crystal  space group  system  functional  result
CoRh  P-6m2, hexagonal  +2.4% biaxial strain in (10-10), no Poisson relaxation  DFT (PBEsol)  average nearest-neighbour interatomic distance 2.610 Å; minimum distance from Rh to its nearest neighbors 2.610 Å; longest center-to-vertex distance in the Rh coordination polyhedron 2.683 Å
GeBiSbTe4  P2  +2.4% biaxial strain in the (001) plane, other dimensions held  DFT (PBE)  average nearest-neighbour interatomic distance 2.887 Å; minimum distance from Bi to its nearest neighbors 2.966 Å; longest center-to-vertex distance in the Bi coordination polyhedron 3.569 Å